{"formula": "Co(0001) (clean surface)", "case": "surface Co atom (bonded to 9 Co, and to I of the adsorbate; 0.1 Å above the adsorbate-free surface's top heavy atom; one of 3 alike) beside reacted EtI (split into C2H5 (on Co) and I (on Co)), areal coverage of 1.19 per square nanometer", "xc": "RPBE ΔSCF on r2SCAN+rVV10 geometries", "remark": "its lab check passed, but had no case like this; its calibration, in a metal, may not carry over; other products may be lower; about the mean of a spin-split line", "core-level Co 2p3/2 binding energy (from the Fermi level, calibrated to one measured line) [eV]": 778.10}